Computed values

* SiGe3H, two-dimensional (2D) nanosheet: DFT-HSE06 ionization energy 4.66 eV
* GeSiN2O (P21), (001) surface, 4.8 Å film: revPBE ionization energy 6.23 eV
* ZrO2 (Pca21), (100) surface, 7.9 Å film: HSE06@PBE ionization energy 8.54 eV
* ZrSnS4 (C2/m), two-dimensional (2D) nanosheet, 2 layers: LAK ionization energy 7.03 eV